PtSn2Se6 (P-3m1), uniaxial [11-20] strain of -2.4% by DFT-LDA → computed band gap 0.00 eV
AlGa3N2Sb2 (Cm) by GGA-PBEsol → volume 18.3 Å³ per atom
Hf2ZrCN (R3m), -1% biaxial strain in the (0001) plane by SCAN → volume 14.3 Å³ per atom
SnIn2La (P4/mmm), under biaxial strain of +0.5% in the (110) plane by TPSS (remark: doubtful: the k-mesh, or the interpolation on it, may be too coarse) → density of states within about 0.2 eV of the Fermi level 0.629 states/eV per atom, mean Fermi velocity 4.899 10⁵ m/s